Simulation summary

amorphous gallium zinc oxide with an atomic Ga:Zn ratio of 5:1, O vacancy with one H 2.5 Å away (charge 0; as H on metal; the missing O was bonded to 2 Ga and 1 Zn; the metals nearest to the vacant site are Ga at 1.7 Å, Ga at 1.8 Å, Zn at 2.4 Å, Ga at 2.9 Å and Ga at 3.1 Å); r2SCAN (remark: not checked against measurements; a learned potential made the glass; this form is never the stable one in HSE06); rms width of the whole ESR spectrum from In, Ga and H hyperfine coupling: 49.9 mT; rms EPR linewidth ΔB_rms (whole pattern, In, Ga and H hyperfine structure, top-contributing nucleus left out): 21.1 mT; normalized participation ratio of the spin density (~170-atom cell): 0.044
amorphous In-Ga-Zn oxide (In:Ga:Zn = 4:2:3), O vacancy holding one H (charge 0; as H on metal; the missing O was bonded to 3 In; nearest metals In at 2.1 Å, In at 2.2 Å, In at 2.3 Å, Ga at 3.0 Å and Zn at 3.4 Å); r2SCAN (remark: not checked against measurements; a learned potential made the glass; it may ionize in a larger cell; this form is never the stable one in HSE06); rms width of the whole ESR spectrum from In, Ga and H hyperfine coupling: 577.3 mT; rms EPR linewidth ΔB_rms (whole pattern, In, Ga and H hyperfine structure, top-contributing nucleus left out): 28.8 mT; normalized participation ratio of the spin density (~170-atom cell): 0.044
In-Ga-Zn oxide (amorphous, 5:1:3 metal atomic ratio), O vacancy holding one H (charge 0; as H on metal; the missing O was bonded to 1 Ga and 2 Zn; nearest metals Zn at 1.6 Å, Zn at 2.0 Å, Ga at 2.3 Å, In at 3.1 Å and Ga at 3.4 Å); LAK on r2SCAN geometries (remark: not checked against measurements; a learned potential made the glass; it may ionize in a larger cell; this form is never the stable one in HSE06); rms width of the whole ESR spectrum from In, Ga and H hyperfine coupling: 62.5 mT; rms EPR linewidth ΔB_rms (whole pattern, In, Ga and H hyperfine structure, top-contributing nucleus left out): 33.7 mT; normalized participation ratio of the spin density (~170-atom cell): 0.059
In-Ga-Zn oxide (amorphous, 1:3:6 metal atomic ratio), O vacancy holding one H (charge 0; as H on metal; the missing O was bonded to 4 Zn; nearest metals Zn at 1.8 Å, Zn at 2.2 Å, Zn at 2.8 Å, Zn at 2.9 Å and In at 3.4 Å); r2SCAN (remark: not checked against measurements; a learned potential made the glass; it may ionize in a larger cell; this form is never the stable one in HSE06); rms width of the whole ESR spectrum from In, Ga and H hyperfine coupling: 670.9 mT; rms EPR linewidth ΔB_rms (whole pattern, In, Ga and H hyperfine structure, top-contributing nucleus left out): 8.4 mT; normalized participation ratio of the spin density (~150-atom cell): 0.035
amorphous In-Ga-Zn oxide (In:Ga:Zn = 3:1:1), O vacancy with one H 2.4 Å away (charge 0; as H on metal; the missing O was bonded to 3 In and 1 Ga; the metals nearest to the vacant site are Ga at 1.6 Å, In at 2.3 Å, In at 2.5 Å, In at 3.6 Å and Ga at 3.8 Å); r2SCAN (remark: not checked against measurements; a learned potential made the glass; it may ionize in a larger cell; this form is never the stable one in HSE06); rms width of the whole ESR spectrum from In, Ga and H hyperfine coupling: 142.4 mT; rms EPR linewidth ΔB_rms (whole pattern, In, Ga and H hyperfine structure, top-contributing nucleus left out): 32.9 mT; normalized participation ratio of the spin density (~170-atom cell): 0.030
amorphous Ga-Zn oxide (Ga:Zn = 2:1), O vacancy holding one H (charge 0; with one electron trapped on metals); HSE06 on r2SCAN geometries (remark: not checked against measurements; a learned potential made the glass; such forms are almost never the stable ones; some sites may ionize in a larger cell; some sites aren't minima in HSE06); square root of the second central moment of the full In, Ga and H EPR hyperfine pattern (mean over 26 sites): 106.0 mT; lowest root-mean-square width of the overall ESR hyperfine envelope from In, Ga and H nuclei among 26 sites: 46.2 mT; square root of the second central moment of the full In, Ga and H EPR hyperfine pattern, maximum over 26 sites: 169.3 mT; SD (1σ) of the rms width of the whole EPR hyperfine pattern (In, Ga and H nuclei, 26 sites): 35.2 mT
amorphous In-Ga-Zn oxide (In:Ga:Zn = 1:3:2), O vacancy (charge +1); r2SCAN (remark: not checked against measurements; a learned potential made the glass; such forms are almost never the stable ones; some sites may ionize in a larger cell); square root of the second central moment of the full In, Ga and H EPR hyperfine pattern (mean over 36 sites): 147.0 mT; lowest root-mean-square width of the overall ESR hyperfine envelope from In, Ga and H nuclei among 36 sites: 34.9 mT; square root of the second central moment of the full In, Ga and H EPR hyperfine pattern, maximum over 36 sites: 495.9 mT; SD (1σ) of the rms width of the whole EPR hyperfine pattern (In, Ga and H nuclei, 36 sites): 136.0 mT
amorphous indium zinc oxide with an atomic In:Zn ratio of 2:1, O vacancy holding one H (charge 0; as H on metal; the missing O was bonded to 2 In and 2 Zn; nearest metals Zn at 1.8 Å, Zn at 2.1 Å, In at 2.5 Å, In at 2.8 Å and In at 3.1 Å); HSE06 on r2SCAN geometries (remark: not checked against measurements; a learned potential made the glass; it may ionize in a larger cell; this form is never the stable one in HSE06); rms width of the whole ESR spectrum from In, Ga and H hyperfine coupling: 441.1 mT; rms EPR linewidth ΔB_rms (whole pattern, In, Ga and H hyperfine structure, top-contributing nucleus left out): 12.8 mT; normalized participation ratio of the spin density (~170-atom cell): 0.035